We ran r²SCAN+rVV10 on a substrate-free Hf$_{0.5}$Zr$_{0.5}$O$_2$ film 6 cation layers thick, cut parallel to the (100) plane of the antipolar Pbca crystal (indexed on a 10.0 × 5.2 × 5.1 Å cell, Hf and Zr in alternate planes, at +1.5% biaxial strain, bare) (remark: not checked against measurements; the k-mesh can miss a band edge) and found that its mean electron affinity χ of the two faces, referenced to the bulk conduction band minimum is 3.49 eV.
We ran RPBE on rescaled r²SCAN geometries on the F–vacancy complex in Ru (No. 194) (F next to 3 Ru, including the vacancy's formation, F taken from HF with release of H2) (remark: not checked against measurements) and found that its solution energy without ZPE correction is 4.77 eV and its heat of solution with the ZPE correction calculated in r2SCAN is 4.71 eV.